Calculations on a Zn atom (bonded to 4 O; 2.50 Å from the defect) at interstitial H (charge -1; as a hydroxyl; nearest metals Zn at 2.4 Å, Zn at 2.5 Å, Zn at 2.6 Å, In at 3.3 Å and Ga at 3.4 Å) in amorphous InGaZnO4 with a low mass density of 5.53 g cm⁻³ with LAK on r2SCAN geometries (remark: such values missed their lab check; a learned potential made the glass; it may ionize in a larger cell; metals trap two of the electrons, and in HSE06 such forms are almost never as stable as charge +1; includes a lasting rearrangement of the glass) yield a ⁶⁷Zn C_Q of 22.2 MHz.